Simulation summary

W4NbTa7 [Immm, No. 71] was studied in r²SCAN+rVV10, where its bulk modulus K equals 239 GPa.
Within r2SCAN, CoFe4Ge2 [R-3m, No. 166] is found to have a bulk modulus K of 141 GPa.